{"compound": "InN", "space_group": "P63mc", "system": "perfect basal screw dislocation, Burgers vector 1/3⟨11-20⟩, line along ⟨11-20⟩, core structure: glide set, reconstructed with a double period, dipole array with cores 17 Å apart", "method": "DFT-r2SCAN", "remark": "not checked against measurements", "elastic energy prefactor Kb²/(4π) of the dislocation line [eV/Å]": 0.335, "dislocation formation volume per unit length [Å³/Å]": 1.1}